First-principles data

GeO$_{2}$Zn (Pmn2$_{1}$) | MACE-MPA-0 (machine-learned potential) | mean atomic volume 15.7 Å³ per atom
GePd$_{4}$Pt$_{2}$Si$_{2}$ (Amm2) | PBE | mean atomic volume 15.0 Å³ per atom
Ba4Zr2SnPbO12 (I4/mmm) | SevenNet-l3i5 (machine-learned potential) | mean atomic volume 15.5 Å³ per atom
Ti₄SSeTe₆ (P3m1, trigonal) | rev-vdW-DF2 | mean atomic volume 25.5 Å³ per atom
CoPd (Pmmn), (010) in-plane biaxial strain of +1.5% | MEAM (force field) (remark: doubtful: it relaxed to a cell whose proportions differ from the given one's by over 8%) | mean atomic volume 13.3 Å³ per atom
PtSi$_{4}$Ti$_{3}$ (Pm) | PBEsol | mean atomic volume 14.5 Å³ per atom
FeNi$_{2}$Pt (Pmmm) | PBEsol | mean atomic volume 11.9 Å³ per atom
AgCd2CCl (P4/mmm) | PBEsol+D3(BJ) | mean atomic volume 17.1 Å³ per atom
CuSnZn2O4 (C2/m), -1.5% biaxial strain in the (001) plane | PET-OMat-S (machine-learned potential) | mean atomic volume 13.1 Å³ per atom
Li$_{2}$O$_{6}$TiW (R3), uniaxial strain ε = +1.2% along [0001] | MACE-MPA-0 (machine-learned potential) | mean atomic volume 10.6 Å³ per atom
Mg3S2Se (P3m1) | MACE-MPA-0 (machine-learned potential) | mean atomic volume 24.6 Å³ per atom
MgSnCSe (R3m), -2.4% uniaxial strain along [11-20] | PBEsol | mean atomic volume 21.4 Å³ per atom
Mg2HgZnS4 (Cm) | PBEsol | mean atomic volume 20.6 Å³ per atom
ordered K$_{0.8}$Na$_{0.2}$Cl (R$\bar{3}$m), (0001) in-plane biaxial strain of +1.2% | MACE-MPA-0 (machine-learned potential) | mean atomic volume 31.1 Å³ per atom
TaHf3N4 (R-3m), at 1.5 GPa | CHGNet 0.3.0 (machine-learned potential) | mean atomic volume 11.3 Å³ per atom
Zn2SSe (P-4m2), +2.4% uniaxial strain along [001] | Stillinger-Weber (force field) | mean atomic volume 21.6 Å³ per atom